Calculated properties

1. a C dangling bond (backed by three Si) near the interface of SiO2 on the polar faces of 4H-SiC (model 3), 0.7 Å into the 4H-SiC from interface 2, the C face, (000-1), of 4H-SiC against SiO2, total charge 0, reaction: C• + H2 → C-H + H: r2SCAN (remark: one path at one site in one model; the same calculation in HSE06 missed its lab check) formation energy of the initial state from the neutral dangling bond and gas-phase H2 0.06 eV, transition-state energy relative to the isolated neutral dangling bond and gas-phase H2 0.36 eV, final-state energy on the reaction path, measured from the unreacted neutral dangling bond and isolated H2 0.19 eV, reaction energy from isolated reactants to isolated products 0.23 eV
2. near-interface Si dangling bond (back bonds: 2 Si, 1 O) in SiO2 on Si(001), 1.2 Å into the Si from interface 1, total charge 0, reaction: Si• + H2 → Si-H + H: HISS (remark: one path at one site in one model; the released atom ends up bonded, not free; the same calculation in HSE06 missed its lab check) formation energy of the initial state from the neutral dangling bond and gas-phase H2 0.09 eV, transition-state energy relative to the isolated neutral dangling bond and gas-phase H2 1.00 eV, final-state energy on the reaction path, measured from the unreacted neutral dangling bond and isolated H2 -0.42 eV, reaction energy from isolated reactants to isolated products 0.83 eV